Computed values

Within rev-vdW-DF2 on r2SCAN+rVV10 geometries, the reaction Si-Si + HBr → Si-Br + H-Si of one molecule with one Si-Si bond in Si40O70 model of amorphous SiOₓ with x = 1.75 (one site selected for a low-lying transition state, d(Si–Si) = 2.37 Å, attacked Si with 3 O and 1 Si neighbors, leaving Si with 3 O and 1 Si, ∠ at the latter = 107°, 110° and 112° from this bond) (remark: the same calculation in r2SCAN+rVV10 missed its lab check on reaction energies; the glass is a bond-switching model) is found to have a net reaction energy E_rxn (reference: molecule in vacuum and empty glass matrix, negative values favorable) of -0.67 eV.